Computed values

- free-standing (100) slab of tetragonal (P42/nmc) ZrO2 with 8 cation layers, indexed on a 3.6 × 3.6 × 5.2 Å cell, with 5 H2O taken up on each face per 37 Å² cell: LDA on r2SCAN+rVV10 geometries (remark: not checked against measurements) E − E_ref (ref.: bulk monoclinic P21/c with isolated H2O at 0 K) -370.0 meV per cation, total energy of the corresponding bulk phase relative to the bulk m-phase (P21/c) 54.7 meV per cation
- free-standing (001) slab of monoclinic (P21/c) Hf0.5Zr0.5O2 with 6 cation layers, Hf and Zr in alternate planes, with 4 H2O taken up on each face per 27 Å² cell: r2SCAN+rVV10 (remark: not checked against measurements) E − E_ref (ref.: bulk monoclinic P21/c with isolated H2O at 0 K) -280.8 meV per cation, total energy of the corresponding bulk phase relative to the bulk m-phase (P21/c) 0.4 meV per cation
- free-standing (112) slab of tetragonal (P42/nmc) HfO2 with 8 cation layers, indexed on a 3.6 × 3.6 × 5.2 Å cell, with 2 H2O taken up on each face per 36 Å² cell: r2SCAN+rVV10 (remark: not checked against measurements; it may have no barrier to the lower form; only metastable) E − E_ref (ref.: bulk monoclinic P21/c with isolated H2O at 0 K) 239.5 meV per cation, excess energy over the most stable geometry identified for the same slab 131 meV per cation